First-principles data

With r2SCAN+D3(BJ), we obtain for C$_{25}$H$_{20}$BrNO$_{3}$ [P1] (at p = 1.5 GPa) (remark: doubtful: the cell isn't fully relaxed) a frequency of the lowest Γ-point optical mode (negative values denote imaginary frequencies) of 21.82 cm^-1. Calculations on AgCu$_{2}$RhMg$_{4}$ [R$\bar{3}$m] with SevenNet-0 (machine-learned potential) yield a frequency of the lowest Γ-point optical mode (negative values denote imaginary frequencies) of 62.13 cm^-1.